DFT results

Calculations on TiTeSe₂ (space group Pm) with SCAN+rVV10 (remark: doubtful: it includes the strain energy of another functional's geometry) yield a heat of formation of -0.80 eV atom⁻¹.
Calculations on CaLa2As2 (space group P4/mbm) with HSE06 yield a DOS near EF (about ±0.2 eV) of 0.213 states/eV per atom.
With r²SCAN, we obtain for a neutral vacancy on the gallium sublattice (VGa) (site 2 of 2) in Ga₃Al₅As₈ (space group Pmm2) (64-atom simulation cell) a computed maximum bandgap in the neighbourhood of the Fermi energy of 1.571 eV and a computed E_gap (HOMO-LUMO) of 0.000 eV.
With rVV10, we obtain for a 2D sheet of Ta₂TiPt₂Se₁₀ (space group Cm) (2-layer-thick film) a work function of 5.28 eV.
With optPBE-vdW, we obtain for a neutral O vacancy (site 1 of 6) in MgSc2VO6 (space group P1) (30-atom cell, from the pure elements) (remark: doubtful: it includes the strain energy of another functional's geometry) a formation energy of 5.86 eV.
Calculations on a neutral W vacancy (site 3 of 3) in Hf3Ti2W3C4 (space group P3m1) (48-atom cell) with optPBE-vdW yield a DOS near EF (about ±0.4 eV) of 0.744 states/eV per atom.
With PBEsol, we obtain for the La₂YIn₃Te₆ (010) surface (space group C2/m) (6.7 Å thick) an E_vac − E_VBM of 3.52 eV.
Calculations on a rhenium dopant on a hafnium site (ReHf) in B1 hafnium monocarbide (1-in-16 replacement) with HSE06 yield a DOS near EF (about ±0.4 eV) of 0.220 states/eV per atom.
With r²SCAN, we obtain for the InAl₃Sb₄ (112̄0) surface (space group R3m) (8.8 Å thick) a surface energy γ of 0.56 J m-2.
Calculations on the Rb₂MnHgCl₆ (101̄0) surface (space group R3̄) (8.4 Å thick) with HSE06 (remark: not the ground state) yield a computed E_gap of 3.33 eV.
Calculations on neutral interstitial copper (Cuᵢ) in AgCu₈Se₆ (space group R3̄) (30-atom supercell, referenced to the pure elements) with rev-vdW-DF2 (remark: doubtful: it includes the strain energy of another functional's geometry) yield a formation energy of 0.13 eV.
Calculations on a sodium dopant on an yttrium site (Na_Y) in wakefieldite (yttrium orthovanadate) (1-in-6 replacement) with PBEsol yield a computed maximum bandgap in the neighbourhood of the Fermi energy of 2.861 eV and a computed E_gap (HOMO-LUMO) of 0.000 eV. As measured, undoped YVO4 (I41/amd) has an optical gap of 4.0 eV (approximate absorption edge).
With r²SCAN, we obtain for the (001) surface of ZnTa2O6 (space group P42/mnm) (9.2 Å film) an EA of 4.75 eV.
Calculations on the Ti₂IrRh (001) surface (space group Cmcm) (4.3 Å thick) with BEEF-vdW (remark: doubtful: it includes the strain energy of another functional's geometry) yield a surface energy γ of 2.00 J m-2.
With PET-OMat-S (machine-learned potential), we obtain for TiV₅Cr₂ (space group I4/mmm) an atomic volume of 13.3 Å3/atom.
Calculations on the Cd₄S₃Te (010) surface (space group Cm) (6.4 Å thick) with r²SCAN yield a computed E_gap of 2.25 eV.